Simulation summary

r2SCAN gives AgGaO2 (Pna21) an enthalpy of formation of -1.33 eV atom⁻¹.
r2SCAN+U predicts that FeO32Ti15 (I-4m2) has an enthalpy of formation of -3.16 eV atom⁻¹.
r2SCANh gives MoO6Te (R-3) an enthalpy of formation of -1.41 eV atom⁻¹.
r2SCAN gives BaCsGe4Sr2 (Pmmn) an enthalpy of formation of -0.56 eV atom⁻¹.